Computed values

Formula	Space group	System	Theory	Remark	Computed minimum direct energy gap [eV]
Si₂H₇NS	Cc	under biaxial strain of -0.75% in the (001) plane	TASK	doubtful: the cells may differ in a second way, such as a distortion that only some of them made, so their differences needn't come from the stated change	4.298